Calculated properties

* trigonal Rh3P3I5Cl (space group P31m): MACE-MPA-0+D3(BJ) (machine-learned potential) formation energy from the elements -0.59 eV atom⁻¹
* Cs2SeF2Cl4 (space group I4/mmm), +0.75% uniaxial strain along [110]: HSE (remark: without LO-TO splitting) highest optical phonon frequency at Γ 473 cm^-1